DFT results

Within r²SCAN, triclinic ScIn2F6 (P-1, no. 2) is found to have a real part of the relative permittivity at 633 nm of 0.88 and an ε2 at 633 nm of 0.11.
Within r²SCAN, LaMg11Ni (C2/m) is found to have a real part of the relative permittivity at 633 nm of -19 and an ε2 at 633 nm of 20.